Mg at the Σ5 (001) twist GB in bcc Mo, most favorable segregation site, 1 solute per 0.99 nm² by r2SCAN → shortest Mg-Mo distance from the solute 2.73 Å, q_Bader of the Mg solute 1.56 e, V_Vor(Mg solute) 18.0 Å³